| formula | system | method | remark | core-level In 3d binding-energy shift (relative to the same site in the perfect crystal) [eV] | core-level In 3d binding-energy shift (relative to the mean over In's sites in the perfect crystal) [eV] |
|---|---|---|---|---|---|
| cubic In2O3 | vacancy–Ga complex (V_{In}–Ga_{In}), charge -3, on the In site with 6 O at 2.18 Å and the In site with 6 O at 2.13 to 2.23 Å, atom: In with 6 O at 2.08 to 2.31 Å, 3.3 Å from the defect | PBEsol ΔSCF on r2SCAN geometries | such values missed their lab check, which had only other elements | -1.18 | -1.17 |